DFT results

Crystal  Symmetry  Case  Functional  Result
TaIrSi  P21/m, monoclinic  Zn incorporated on the Si sublattice (Zn_Si) (next to 5 Ir and 4 Ta), site fraction 1/12  DFT (PBEsol)  DOS within ~0.4 eV of EF 0.432 states/eV per atom
Ca2CdHgGe2  P-4m2  -  SG4  calculated band gap 0.00 eV